Computed values

Formula & System & Theory & Remark & Solution energy (taking up bixbyite Sc2O3 and giving off monoclinic HfO2) [eV per Sc] \\
\hline
unsupported (001) nanosheet comprising 6 cationic layers of m-Hf$_{0.5}$Zr$_{0.5}$O$_2$ (P21/c) & alternate Hf and Zr planes, 2×1 cell, no passivation, 2 Sc for Hf and 1 V_O per 53 Å² of cell area, dopants in the innermost layers & LDA on r2SCAN+rVV10 geometries & not checked against measurements & 0.613 \\